[r2SCAN on r2SCAN+rVV10 geometries] hydroxyl-covered monoclinic HfO2(-111) with OH densities of 2.3 nm⁻² (terminal) and 2.3 nm⁻² (bridging), F atom (bonded to S; one of 5 alike) of intact adsorbed SF6, surface concentration Γ = 0.76 nm⁻²: F Bader charge (ground state) = -0.67 e, max–min spread in initial-state F 1s chemical shifts among like atoms = 0.09 eV
[HSE06-D3(BJ)//r2SCAN+rVV10] (01-12) InF3 surface, reaction InH* + F* + H2(g) → InH2* + HF(g) at a top In atom (originally bonded to 6 F), 1.17 nm^2 surface supercell (remark: not checked against measurements; a state may be metastable): ligand-uptake reaction energy = 0.67 eV
[one-shot HSE06 on r2SCAN+rVV10 orbitals and geometries] isolated slab with 6 metal-atom layers built from bulk P42/nmc HfO2 in the (101) orientation, indexed on a 3.6 × 3.6 × 5.2 Å cell, bare, doped with 1 Zr for Hf per 45 Å² cell, dopants in the middle layers (remark: not checked against measurements; the doped film is only metastable; the k-mesh can miss a band edge): IP (average of both sides) = 7.91 eV, electron affinity averaged over both surfaces = 2.02 eV, computed band gap (counting any surface states) = 5.9 eV
[RPBE on rescaled rev-vdW-DF2 geometries] Si-terminated hexagonal MoSi2(10-11) with one Mo atom 1.2 Å below the surface replaced by Cl, Cl moves off-site on relaxation (remark: the same calculation in rev-vdW-DF2 missed its lab check on pure metals; metastable, as the impurity lies lower away from the site): E_f(Cl_Mo) vs. HCl(g) − 0.5 H2(g) and solid Mo = 1.76 eV